Q: What does PBEsol give for an indium dopant on an aluminum site (InAl) in AlC2Nb2W (space group P63mc) (1 of 8 replaced)?
A: The energy of substitution is 0.56 eV.

Task: estimate the r2SCAN result for Ag3AuPt2 (space group P-3m1).
Answer: lattice constant a 5.643 Å, c-axis length 7.137 Å, mass per unit volume 15.37 g/cm3, average nearest-neighbor distance 2.820 Å and shortest interatomic distance 2.819 Å